Calculated properties

crystal & case & method & remark & shortest pseudocubic lattice parameter [Å] & pseudocubic lattice parameter b$_{pc}$, with a$_{pc}$ ≤ b$_{pc}$ ≤ c$_{pc}$ [Å] & maximum pseudocubic lattice parameter [Å] \\
\hline
ferroelectric Pca21-phase ZrO$_{2}$ with uncompensated V_O (3.12% of O sites) & epitaxially constrained to the polar phase's 0% biaxially strained (111) plane, in its own most stable orientation, Zr$_{32}$O$_{62}$ cell & r²SCAN & not checked against measurements & 5.074 & 5.078 & 5.280 \\